Simulation summary

| compound | space group | case | experiment | functional | remark | work function Φ [eV] |
|---|---|---|---|---|---|---|
| orthorhombic dimolybdenum carbide | Pnnm | (010) face, 7.8 Å film | Mo2C (phase not stated): work function = 4.74 eV | DFT-PBEsol | - | 3.81 |
| tetragonal YbNi₂Ge₂ | I4/mmm | (100) face, 6.0 Å film | - | DFT-r2SCAN | - | 3.99 |
| tetragonal TiNi₄P₂ | P4₂/mnm | (001) face, 7.0 Å film | - | r2SCAN+rVV10 | - | 4.81 |
| monoclinic SnTe₅ | P2/m | (100) face, 11.0 Å film | - | optPBE-vdW | - | 5.31 |
| Ti2Rh | I4/mmm | (001) surface, 9.7 Å film | - | r2SCAN+D3(BJ)-ATM | - | 4.19 |
| orthorhombic CaZn₂Sb₂ | Amm2 | (010) face, 12.9 Å film | - | DFT-r2SCAN | - | 4.26 |
| tetragonal BaMg₂Ge₂ | I4/mmm | (100) face, 4.6 Å film | - | DFT (LDA) | - | 2.04 |
| hexagonal EuCdSn | P6₃mc | (101̄0) face, 12.7 Å film | - | DFT-PBEsol | - | 4.37 |
| rhombohedral Au₄In₂Sb | R3̄m | (101̄1) face, 9.3 Å film | - | OFR2 | doubtful: the cells may differ in a second way, such as a distortion that only some of them made, so their differences needn't come from the stated change | 4.52 |
| orthorhombic WPt₂Ge₃ | Pmc2₁ | (010) face, 9.3 Å film | - | HSE12s | - | 4.65 |
| monoclinic Ca₅Pt₂ | C2/c | (001) face, 11.2 Å film | - | DFT-PBEsol | - | 2.96 |
| orthorhombic indium tantalate | Cmmm | (100) face, 10.1 Å film | - | DFT-PBEsol | - | 6.52 |
| hexagonal Mg₂NiSi | P6₃/mmc | (101̄0) face, 3.5 Å film | - | r2SCAN+rVV10 | - | 2.74 |
| rhombohedral Sc₄Pd₂NiZn | R3̄m | (112̄0) face, 4.6 Å film | - | DFT-r2SCAN | - | 3.38 |
| tetragonal WRh₈ | I4/mmm | (100) face, 8.1 Å film | - | DFT-HSE06 | - | 4.22 |
| MnAu4Ag | P4/mmm | (101) surface, 9.4 Å film | - | SCAN+rVV10 | not the ground state | 4.93 |